Simulation summary

According to PBEsol, Sr3HfTi2O9 in P-3m1, trigonal (remark: doubtful) has a lowest zone-center optical phonon frequency (negative if imaginary) of 36.86 cm^-1.